Calculated properties

formula & case & method & remark & log₁₀ of uptake rate on TiN(100) over SiO$_{2}$ (lower limit, 150 °C) & log₁₀ of uptake rate on TiN(100) over SiO$_{2}$ (lower limit, 250 °C) & log₁₀ of uptake rate on TiN(100) over SiO$_{2}$ (lower limit, 350 °C) & upper limit of log10 of the uptake rate on TiN(100) over that on SiO$_{2}$ at 150 °C & upper limit of log10 of the uptake rate on TiN(100) over that on SiO$_{2}$ at 250 °C & upper limit of log10 of the uptake rate on TiN(100) over that on SiO$_{2}$ at 350 °C \\
\hline
clean TiN(100) vs. a-SiO$_{2}$ with 4.1 OH/nm² & initial uptake of bis(cyclopentadienyl)ruthenium after the inhibitor butanethiol (100 Pa; a layer with a one-molecule gap in each cell wherever it stays), precursor at 10 Pa & transition-state theory on rev-vdW-DF2//r2SCAN+rVV10 (no better than guessing on published processes) & this method missed its lab check on sticking probabilities; first steps on ideal surfaces, not a film's selectivity; one patch of a glass that a learned potential made; the limits are for a further step that takes 1 s or no time; the slab has a lower form; this approach missed its lab check on selectivity; uptake on TiN(100) may be too low & -29.6 & -25.1 & -21.7 & -26.0 & -21.8 & -18.9 \\